compound & space group & theory & remark & result \\
\hline
AgAlTe$_2$ (silver aluminium telluride) & P4$_2$/m, No. 84 & DFT-PBEsol & - & hole mass (harmonic mean over directions) 0.509 m_e; shear modulus (Hill average) 3.11 GPa; Young's modulus (Hill average) 8.41 GPa; elastic constant C11 15.52 GPa; elastic constant C12 9.27 GPa \\
In$_3$GaTe$_2$Se$_2$ & R3m, No. 160 & MVS & - & hole mass (harmonic mean over directions) 0.347 m_e \\
TaCoSi & F-43m & MS2 & doubtful & hole mass (harmonic mean over directions) 0.672 m_e \\
Y$_2$VPO$_8$ & I$\bar{4}$m2, No. 119 & DFT-r2SCAN & - & hole mass (harmonic mean over directions) 4.467 m_e; shear modulus (Hill average) 56.76 GPa; Young's modulus (Hill average) 150.4 GPa; highest zone-centre vibration of the computed cell 1021 cm⁻¹; energy of mixing from YPO4 and YVO4 in the I41/amd structure 7.404 meV/atom; Poisson's ratio (Hill average) 0.325 \\
CdMg3TeSSe2 & Amm2 & DFT (LDA) & - & hole mass (harmonic mean over directions) 0.323 m_e \\
In$_2$GaSe$_3$ & C2/m, No. 12 & r2SCAN+D3(BJ) & - & hole mass (harmonic mean over directions) 0.439 m_e; highest zone-centre vibration of the computed cell 267.1 cm⁻¹; energy of mixing from GaSe and InSe in the C2/m structure 5.395 meV/atom \\
Zn$_4$As$_2$IBr & I$\bar{4}$, No. 82 & TASK & - & hole mass (harmonic mean over directions) 0.649 m_e \\
LiMgZrAu & F-43m & WC & doubtful: the gap is so narrow that the bands may be inverted & hole mass (harmonic mean over directions) 0.214 m_e \\
LuAuO$_2$ & P6$_3$/mmc, No. 194 & r2SCAN+rVV10 & - & hole mass (harmonic mean over directions) 0.673 m_e \\
AuBa$_2$N & No. 160 & rMGGAC & - & hole mass (harmonic mean over directions) 1.020 m_e \\
CdBeSSe & P3m1, No. 156 & AK13 & - & hole mass (harmonic mean over directions) 0.641 m_e \\
Mg2CdZnTe4 & I-42m & DFT-PBEsol & - & hole mass (harmonic mean over directions) 0.277 m_e; shear modulus (Hill average) 14.37 GPa; Young's modulus (Hill average) 38.55 GPa; elastic constant C11 52.37 GPa; elastic constant C12 34.82 GPa \\